a Ga dangling bond (backed by three N) near the interface of Al2O3 on Al0.25Ga0.75N(0001), 0.9 Å into the Al0.25Ga0.75N from interface 1, the Ga face, (0001), of Al0.25Ga0.75N against Al2O3, total charge 0, reaction: Ga• + H2 → Ga-H + H | hybrid DFT (HSE06) (remark: one path at one site in one model; not checked against measurements) | forward barrier: 0.67 eV
isolated slab with 6 metal-atom layers built from bulk P21/c ZrO2 in the (-111) orientation, Zr-site Sr doping in the second metal layer, 1 Sr and 1 vacant O site per 44 Å² of film, uncapped | one-shot HSE06 on r²SCAN+rVV10 orbitals and geometries (remark: not checked against measurements) | solution energy (taking up rock-salt SrO and giving off monoclinic ZrO2): 1.085 eV per Sr
amorphous TiO2 with 4.1 OH/nm², reaction O-H* + MoCl5 → O-MoCl4* + HCl at a full inhibitor layer of acetic acid (bound by AcOH + OH* → C2H3O2* + H2O; 4.1 per nm²), less one molecule per cell,, lateral cell area 1.46 nm², under 10 Pa of gas | transition-state theory on optB88-vdW//r²SCAN+rVV10 (remark: not checked against measurements; from a constrained structure, not a true saddle; one patch of a glass that a learned potential made; with estimated vibrations) | log10 of the net rate per site in s⁻¹, ignoring competing reactions (250 °C): 4.1 | log10 of the net rate per site in s⁻¹, ignoring competing reactions (400 °C): 4.1 | log10 of the net rate per site in s⁻¹, ignoring competing reactions (550 °C): 3.9
bare, unpassivated amorphous InGaZnO4, C atom (in C4H10Al; bonded to 3 H and C; C-C 1.53 Å) of reacted AlEt3 (split into C4H10Al (on O) and C2H5 (on Ga)), adsorbate coverage of 0.86 per nm² | r²SCAN ΔSCF on r²SCAN+rVV10 geometries (remark: its lab check passed, but had no case like this; one small patch, and a learned potential made the glass; other products may be lower) | core-level C 1s binding energy (from the vacuum level of the adsorbate-free surface, calibrated to one measured line): 289.64 eV
single Ru adatom on Cu(100) with Sb in a quarter of its top layer | r²SCAN+rVV10 (remark: this method missed its lab check on metal adatoms; the adatom is metastable, as it's lower once it enters or rearranges the surface; the added element's arrangement is assumed) | adsorption energy from the free atom (negative if bound): -3.519 eV
gaseous BMe2 | PBE0-D3(BJ) | B-C distance (centre to ligand): 1.544 Å | intrinsic atomic orbital charge on the central B: 0.25 e | Bader charge on the central B: 1.37 e
Si0.5Ge0.5(100) 2×1 with a single Cl bonded to each dimer atom, etch step (*Ge)(*GeCl)(*Si)SiCl → the surface without it + SiCl2(g) (SiCl2 leaving, with its neighbour's Cl), surface unit cell of 1.22 nm² | RPBE//r²SCAN+rVV10 (remark: r2SCAN+rVV10 missed its lab check on barriers; a lower path may exist; for the first to leave a perfect terrace; one random arrangement of the alloy; other bonds change too; the products lie above the transition state; the saddle covers only part of the step) | overall barrier (largest rise from any state to a later one, desorption included): 2.80 eV
freestanding (112)-oriented tetragonal ZrO2 (P42/nmc) thin film with a thickness of 8 cation layers, planes indexed using lattice constants 3.6, 3.6, 5.2 Å, surface oxygen replaced by NH, 1 on each face of the 37 Å² cell | HSE06 on r²SCAN+rVV10 geometries (remark: not checked against measurements; it may have no barrier to the lower form; sensitive to the arrangement of H; only metastable; the k-mesh can miss a band edge) | ionisation energy (mean of both faces): 6.15 eV | electron affinity (mean of both faces): 1.92 eV | computed band gap (counting any surface states): 4.23 eV